crystal & space group & system & functional & remark & result \\
\hline
InGaZnO$_{4}$ (amorphous) & - & O atom (of a hydroxyl; neighbours Zn at 2.02 Å (which has 5 O), Zn at 2.06 Å (5 O), In at 2.22 Å (6 O); H at 0.973 Å; 0.97 Å from the defect) at interstitial H (charge -1; as a hydroxyl; nearest metals Zn at 2.4 Å, Zn at 2.5 Å, Ga at 2.5 Å, Ga at 2.5 Å and In at 2.8 Å) & HSE06 on r2SCAN geometries & such values missed their lab check; a learned potential made the glass; metals trap two of the electrons, and in HSE06 such forms are almost never as stable as charge +1 & quadrupole coupling C_Q of ¹⁷O -5.49 MHz; field-gradient asymmetry η 0.46 \\
Hf$_{0.5}$Zr$_{0.5}$O$_{2}$:Mg (Pca2₁, 3.12% cation-site substitution, 1.56% of O sites vacant for charge balance) & - & clamped to the polar phase's (001) plane at -3% biaxial strain, in its own lowest orientation, one quasi-random Zr16Hf15MgO63 cell & r2SCAN+rVV10 & not checked against measurements & energy relative to the polar Pca21 film -61.9 meV per formula unit \\
sinoite (Si$_{2}$ON$_{2}$) & - & silver interstitial defect & hybrid DFT (HSE06) & a lower state may be missing; the carriers may be the host's own; a further charge may be stable; this method missed its lab check & highest stable charge 1 e; lowest stable charge -1 e \\
gaseous CHF=CH & - & name: 2-fluorovinyl radical & ωB97M-V without VV10//ωB97X-D3(BJ) & - & dipole moment 0.98 D \\
β-Si$_{3}$N$_{4}$(0001) with surface group densities of 6.0 nm⁻² for NH$_{2}$ and 6.0 nm⁻² for NH & - & etch step (*N)2(*NH)SiH + H2O(g) → (*N)2SiH(OH)···*NH2 (H2O adding across the Si-N back bond (to *NH)), 1.50 nm² cell & transition-state theory on rev-vdW-DF2//r2SCAN+rVV10 & r2SCAN+rVV10 missed its lab check on barriers & log10 of the rate of crossing the barrier in s⁻¹ (from the gas at 1 Torr, per free site, 25 °C) -16.4; log10 of the rate of crossing the barrier in s⁻¹ (from the gas at 1 Torr, per free site, 250 °C) -8.6; log10 of the rate of crossing the barrier in s⁻¹ (from the gas at 1 Torr, per free site, 600 °C) -4.3; log10 of the rate constant of crossing the barrier in s⁻¹ (from the adsorbed state, 25 °C) -12.0; log10 of the rate constant of crossing the barrier in s⁻¹ (from the adsorbed state, 250 °C) -1.8; log10 of the rate constant of crossing the barrier in s⁻¹ (from the adsorbed state, 600 °C) 3.5 \\
gaseous dimethoxydimethylsilane (SiMe2(OMe)2) & - & C atom (bonded to 3 H and O; one of 2 alike), isolated molecule & HSE06 ΔSCF on r2SCAN+rVV10 geometries & - & core-level C 1s binding energy (from the vacuum level, calibrated to one measured line) 292.18 eV; core-level C 1s binding-energy shift (relative to C bonded to 4 H in gaseous CH4) 1.34 eV \\
gaseous LaI2(OH) & - & name: hydroxodiiodolanthanum & ωB97M-V without VV10//ωB97X-D3(BJ) & not checked against measurements & mean static electronic polarizability 18.3 Å³ \\
Ta & No. 229 & in tension along [211], other stresses relaxed & DFT (r2SCAN) & - & transverse strain (perpendicular to the load and to [01-1], at 12.5% tensile strain) -2.4 %; transverse strain (perpendicular to the load and to [01-1], at 15% tensile strain) -2.7 %; transverse strain (perpendicular to the load and to [01-1], at 16.2% tensile strain) -1.8 % \\
gas-phase reaction Si(CH3)3(NHSi(CH3)3) + SiH3OH → Si(CH3)3(OSiH3) + Si(CH3)3(NH2) & - & second reactant: a molecular model of a lone silanol, in its smallest model; surface modeled: silica & ωB97X-D3(BJ) & - & activation entropy at 298 K and 1 bar (from separated reactants, singlet path) -181.3 J/(mol K); zero-point contribution to the activation enthalpy (from separated reactants, singlet path) 8.7 kJ/mol \\
bare molybdenum(110) & - & reaction Ru(tmm)(CO)3 → C7H5O3Ru* + H* (by C-H scission; Ru(tmm)(CO)3 = tricarbonyl(trimethylenemethane)ruthenium) at a full inhibitor layer of acetic acid (bound by AcOH → C2H3O* + O* + ½ H2; 3.9 per nm²), less one molecule per cell,, 1.54 nm² cell, gas at 10 Pa & transition-state theory on rev-vdW-DF2//r2SCAN+rVV10 & not checked against measurements; assumes that the H is carried off; no path to this product was searched; with estimated vibrations & log10 of the net rate per site in s⁻¹, ignoring competing reactions (150 °C) -6.9; log10 of the net rate per site in s⁻¹, ignoring competing reactions (250 °C) -6.2; log10 of the net rate per site in s⁻¹, ignoring competing reactions (350 °C) -5.6 \\
bare monoclinic-phase HfO$_{2}$ (001) substrate & - & Ti atom (in Cl3Ti; bonded to 3 Cl, and to 2 O of the surface) of reacted TiCl4 (split into Cl3Ti (on Hf and O) and Cl (on Hf)), coverage 0.95 per nm² & r2SCAN ΔSCF on r2SCAN+rVV10 geometries & not checked against measurements; the surface is metastable, as it has a lower form; other products may be lower; less sure, as electrons probably drifted into a level that the hole pulls down; less sure for a transition metal in a compound & core-level Ti 2p3/2 binding-energy shift (relative to Ti bonded to 4 Cl in gaseous TiCl4) -1.63 eV; final-state (screening) part of the Ti 2p3/2 shift (relative to Ti bonded to 4 Cl in gaseous TiCl4) -1.22 eV \\
amorphous Al$_{2}$O$_{3}$ with 7.2×10¹⁴ OH/cm² & - & reaction C4H10O3P* + H2 → BuPO3H2 + H* at a full inhibitor layer of butylphosphonic acid (bound by BuPO3H2 + OH* → PC4H10O3* + H2O; 5.4 per nm²), 1.11 nm² cell, gas at 10 Pa & transition-state theory on optB88-vdW//r2SCAN+rVV10 & r2SCAN+rVV10 missed its lab check on layers' densities and losses; one patch of a glass that a learned potential made; other bonds change too; the reference surface relaxed to a lower form; the slab has a lower form & Arrhenius activation energy of desorption of the gaseous product (250 °C) 1.16 eV; log10 of the rate constant of desorption of the gaseous product in s⁻¹ (250 °C) 11.1 \\
gas-phase dissociative ionization e⁻ + Te(OH)(OMe) → Te(OH) + OCH3⁺ (rearranged) + 2 e⁻ & - & - & CCSD(T)//ωB97X-D3(BJ) & not checked against measurements & thermochemical threshold energy at 0 K 9.59 eV \\
amorphous SiO2 with 4.1 OH per nm² & - & reaction O-H* + Ru(tmm)(CO)3 → O-Ru(CO)3(tmm·H)* (Ru(tmm)(CO)3 = tricarbonyl(trimethylenemethane)ruthenium) at a full inhibitor layer of (dimethylamino)trimethylsilane (bound by SiMe3(NMe2) + H* → SiC3H9* + C2H7N; 2.8 per nm²), less one molecule per cell,, 1.45 nm² cell, gas at 10 Pa & transition-state theory on rev-vdW-DF2//r2SCAN+rVV10 & not checked against measurements; one patch of a glass that a learned potential made; the slab has a lower form; with estimated vibrations & Arrhenius activation energy of the reaction from the adsorbed state (250 °C) 1.57 eV; log10 of the rate constant of the reaction from the adsorbed state in s⁻¹ (250 °C) -3.2; log10 of the reverse rate constant in s⁻¹ (250 °C) 2.9; log10 of the forward rate per site in s⁻¹, ignoring the reverse reaction (250 °C) -12.6 \\
N$_{2}$H$_{4}$ coadsorbed with acac on Rh(111) (acac preadsorbed at 1.9 nm⁻²) & - & 1.57 nm² cell, acac: acetylacetonate & rev-vdW-DF2 & this method missed its lab check on clean surfaces & adsorption energy (negative if bound) -2.08 eV \\
an extra Ru atom in amorphous SiOCN with 11% H & - & charge +1, Fermi level at mid-gap, mean over cells' lowest sites & HSE06 on r2SCAN geometries & not checked against measurements; the glass is a bond-switching model & solution energy (against a free Ru atom) -1.73 eV \\
a-InGaZnO (In:Ga:Zn = 2:1:3) & - & In atom (neighbours O at 2.10, 2.12, 2.14, 2.15 and 2.20 Å; nearest metal Zn at 3.04 Å), defect-free, quenched sample 2 & LAK ΔSCF on r2SCAN geometries & not checked against measurements; a learned potential made the glass & core-level In 3d binding-energy shift (relative to its element's mean in the defect-free film) 0.31 eV \\
La_i in amorphous AlN & - & mean over cells' lowest sites & DFT (r2SCAN) & not checked against measurements; a learned potential made the glass & transition level above valence band (+3/+1) 1.13 eV \\
gas-phase dissociation ZnMe(SH)⁺ → Zn(SH)⁺ + CH3 & - & - & ωB97M-V//ωB97X-D3(BJ) & not checked against measurements & dissociation energy at 0 K 1.94 eV \\
O_N in a stack of (010)-oriented m-ZrO$_{2}$ between (001)-oriented TiN electrodes & - & 4.2 Å inside the electrode from interface 1, at a site bonded to 6 Ti, 9.2×10¹³ per cm² & DFT (r2SCAN) & one site in one model; only its sign was checked against measurements & shift of the electron barrier (positive if the effective work function rises) 0.02 eV \\
gas-phase fragmentation of the AgCl(PH$_{3}$)⁻ anion to AgCl⁻ and neutral PH$_{3}$ & - & - & ωB97M-V//ωB97X-D3(BJ) & not checked against measurements & dissociation energy at 0 K 0.12 eV \\
unimolecular decomposition of isolated Ru(NH$_{3}$)⁺ to NH$_{3}$ and Ru⁺ & - & - & ωB97M-V//ωB97X-D3(BJ) & not checked against measurements; an atom's spin-orbit lowering may be too small & dissociation energy at 0 K 1.88 eV \\
NiBr$_{2}$ & No. 166 & - & rev-vdW-DF2 & open d shells are described poorly without a U & highest phonon frequency, without LO-TO splitting 206 cm-1; zero-point energy 0.025 eV/atom; vibrational entropy at 298 K per mole of formula units 115.6 J/(mol K) \\
free pair of neutral zirconium and tellurium atoms & - & lowest electronic state found, spin-unrestricted & scalar-relativistic ωB97M-V & unlike r2SCAN's & net number of unpaired spins (1.2 Å apart) 0.00; net number of unpaired spins (1.6 Å apart) 2; net number of unpaired spins (1.8 Å apart) 0.00; net number of unpaired spins (2 Å apart) 0.00; net number of unpaired spins (2.2 Å apart) 0.00; net number of unpaired spins (2.4 Å apart) 0.00 \\
h-BN & - & iridium substitutional on boron & r2SCAN+rVV10 with HSE06 band edges & such peaks were too low in GaN & emission peak if radiative (hole capture at charge -1) 3.16 eV \\
Ge–H bond scission by HF$_{2}$⁻(aq) in the GeH(GeH$_{3}$)$_{2}$-H cluster model of germanium & - & 2 further explicit waters, etchant at 1 mol/L, direct path with no adduct & ωB97M-V/SMD//B3LYP-D4 & this method missed its lab check & Gibbs energy of the reactant complex relative to the separated reactants (25 °C) 29.0 kJ/mol; Gibbs energy of the transition state relative to the separated reactants (Ge-F forms, Ge-H breaks and H transfer, 25 °C) 133.0 kJ/mol; Gibbs energy of the product complex relative to the separated reactants (25 °C) 16.0 kJ/mol \\
monoclinic (P21/c) ZrO$_{2}$ with Gd on 12.5% and Ce on 6.25% of cation sites and compensating vacancies on 3.12% of O sites & - & stress-free, one quasi-random Zr26Gd4Ce2O62 cell & hybrid DFT (HSE06) & not checked against measurements & mean optical permittivity 4.42 \\
gas-phase reaction SiI3CH3 → SiI2CH3 + I & - & - & ωB97M-V//PBE0-D3(BJ) & - & reaction enthalpy at 298 K 288.8 kJ/mol \\
Os & P63/mmc & - & DFT (r2SCAN) & not checked against measurements & bulk ballistic conductance per area at 300 K (along [1-210]) 1.17 ×10¹⁵ S/m² \\
gaseous AlCl3(NH3)⁻ & - & doublet, anion of: amminetrichloroaluminium & ωB97X-D3(BJ) & - & zero-point energy 1.149 eV; lowest harmonic wavenumber 93 cm-1; highest harmonic wavenumber 3286 cm-1 \\
gaseous triethoxoantimony (Sb(OEt)3) & - & C atom (bonded to 3 H and C; one of 3 alike), isolated molecule & r2SCAN ΔSCF on r2SCAN+rVV10 geometries & its lab check passed, but lacked some of these elements & core-level C 1s binding energy (from the vacuum level, calibrated to one measured line) 290.44 eV; core-level C 1s binding-energy shift (relative to C bonded to 4 H in gaseous CH4) -0.40 eV; initial-state part of the C 1s shift (relative to C bonded to 4 H in gaseous CH4) 0.24 eV; final-state (screening) part of the C 1s shift (relative to C bonded to 4 H in gaseous CH4) -0.64 eV \\
4H-SiC & No. 186 & iron diffusing interstitially, path: the lowest for long-range travel within one plane, charge +2 & DFT-PBEsol & a change of spin could lower the barrier; a rival form or path lies close; not checked against measurements & migration volume (positive if pressure raises the barrier) 9.4 Å³ \\